According to PET-OMAD-S (machine-learned potential), Ge3In4PbTe4 (Pm) (remark: doubtful: it includes the strain energy of another functional's geometry) has an enthalpy of mixing ΔH_mix from the R-3m end members InGeTe and InPbTe of -0.697 meV/atom.

At the r2SCAN level, In4Pb3GeTe4 (Pm) (remark: doubtful: it includes the strain energy of another functional's geometry) shows an enthalpy of mixing ΔH_mix from the R-3m end members InGeTe and InPbTe of -0.146 meV/atom.

According to r2SCAN, GeIn2PbTe2 (Cm) (remark: doubtful: it includes the strain energy of another functional's geometry) has an enthalpy of mixing ΔH_mix from the R-3m end members InGeTe and InPbTe of -5.142 meV/atom.